{"formula": "bare Si(001) slab with the (2×1) reconstruction", "case": "band of the rock of SiH3 bonded to Sn (2 modes per cell) at the reacting site after the step SiH4(g) → SiH3* + H* (at the two atoms of one dimer (bare Si and bare Sn)), 2.4 nm² per periodic cell", "xc": "rev-vdW-DF2", "remark": "not checked against measurements; the product may have lower forms", "IR intensity per cell with the field normal to the surface [km/mol]": 1.5}
{"formula": "SiO₂(101) (α-cristobalite, 4.9 single silanols/nm²)", "case": "band of the Si-O stretch of O bonded to Hf and Si (mixed with the Hf-O stretch of O bonded to Hf and Si; one mode per cell) at the reacting site before the step O-HfCl3* + H2S → O-HfCl2(SH)* + HCl (earlier: HfCl4 binds at O-H and loses Cl as HCl), 1.6 nm² per periodic cell", "xc": "rev-vdW-DF2", "remark": "not checked against measurements", "IR intensity per cell with the field normal to the surface [km/mol]": 330}
{"formula": "β-Si₃N₄(0001) with NH₂ and NH coverages of 6.0 and 6.0 nm⁻²", "case": "band of the antisymmetric N-H stretch of weakly hydrogen-bonded NH2 bonded to Si (3 modes per cell) at the reacting site before the step N-H* + Hf(OMe)4 → N-Hf(OMe)3* + MeOH, 1.5 nm² per periodic cell", "xc": "rev-vdW-DF2", "remark": "not checked against measurements", "IR intensity per cell with the field normal to the surface [km/mol]": 11}